When the boron-decorated Σ5(210) boundary of tungsten is calculated with VASP (PBEsol), the boundary energy is -0.789 J/m², the work of separation is 6.34 J/m², the embrittling potency is -1.12 eV per solute and the segregation energy of the least bound solute is -4.79 eV.